DFT results

crystal, symmetry, functional, result
Ba2ZnSi2S7, C2/c, r2SCAN+rVV10, rms vibrational amplitude of barium along a single axis at T = 0 K 0.042 Å; rms vibrational amplitude of zinc along a single axis at T = 0 K 0.048 Å; rms vibrational amplitude of silicon along a single axis at T = 0 K 0.049 Å; rms vibrational amplitude of sulfur along a single axis at T = 0 K 0.055 Å
CrLaS3, "Pnma, no. 62", DFT (r2SCAN), rms vibrational amplitude of lanthanum along a single axis at T = 0 K 0.035 Å; rms vibrational amplitude of chromium along a single axis at T = 0 K 0.042 Å; rms vibrational amplitude of sulfur along a single axis at T = 0 K 0.049 Å
Au2CuF8, "P2_1/c, no. 14", DFT (r2SCAN), rms vibrational amplitude of copper along a single axis at T = 0 K 0.045 Å; rms vibrational amplitude of gold along a single axis at T = 0 K 0.035 Å; rms vibrational amplitude of fluorine along a single axis at T = 0 K 0.067 Å
MnSb2O6, P-31m, r2SCAN+U, rms vibrational amplitude of manganese along a single axis at T = 0 K 0.046 Å; rms vibrational amplitude of antimony along a single axis at T = 0 K 0.030 Å; rms vibrational amplitude of oxygen along a single axis at T = 0 K 0.053 Å
AgInO4Pd, "Imma, no. 74", DFT (r2SCAN), rms vibrational amplitude of silver along a single axis at T = 0 K 0.044 Å; rms vibrational amplitude of palladium along a single axis at T = 0 K 0.030 Å; rms vibrational amplitude of indium along a single axis at T = 0 K 0.035 Å; rms vibrational amplitude of oxygen along a single axis at T = 0 K 0.053 Å
CaTi4(PO4)6, R-3, DFT (r2SCAN), rms vibrational amplitude of calcium along a single axis at T = 0 K 0.061 Å; rms vibrational amplitude of titanium along a single axis at T = 0 K 0.039 Å; rms vibrational amplitude of phosphorus along a single axis at T = 0 K 0.039 Å; rms vibrational amplitude of oxygen along a single axis at T = 0 K 0.061 Å
AuMn3N, "Pm-3m, no. 221", DFT (r2SCAN), rms vibrational amplitude of manganese along a single axis at T = 0 K 0.041 Å; rms vibrational amplitude of gold along a single axis at T = 0 K 0.031 Å; rms vibrational amplitude of nitrogen along a single axis at T = 0 K 0.050 Å
Hf2NZr, "Cmmm, no. 65", DFT (r2SCAN), rms vibrational amplitude of hafnium along a single axis at T = 0 K 0.028 Å; rms vibrational amplitude of zirconium along a single axis at T = 0 K 0.036 Å; rms vibrational amplitude of nitrogen along a single axis at T = 0 K 0.052 Å
N8Ti7V, "Fm-3m, no. 225", DFT (r2SCAN), rms vibrational amplitude of titanium along a single axis at T = 0 K 0.039 Å; rms vibrational amplitude of vanadium along a single axis at T = 0 K 0.039 Å; rms vibrational amplitude of nitrogen along a single axis at T = 0 K 0.049 Å
P6Sn2Sr5, "Pbam, no. 55", r2SCAN+rVV10, rms vibrational amplitude of strontium along a single axis at T = 0 K 0.044 Å; rms vibrational amplitude of tin along a single axis at T = 0 K 0.037 Å; rms vibrational amplitude of phosphorus along a single axis at T = 0 K 0.053 Å
La6O12Pt, "R-3, no. 148", DFT (r2SCAN), rms vibrational amplitude of lanthanum along a single axis at T = 0 K 0.033 Å; rms vibrational amplitude of platinum along a single axis at T = 0 K 0.027 Å; rms vibrational amplitude of oxygen along a single axis at T = 0 K 0.060 Å
tristrontium tungstate (Sr3WO6), "R-3, no. 148", DFT (r2SCAN), rms vibrational amplitude of strontium along a single axis at T = 0 K 0.039 Å; rms vibrational amplitude of tungsten along a single axis at T = 0 K 0.028 Å; rms vibrational amplitude of oxygen along a single axis at T = 0 K 0.058 Å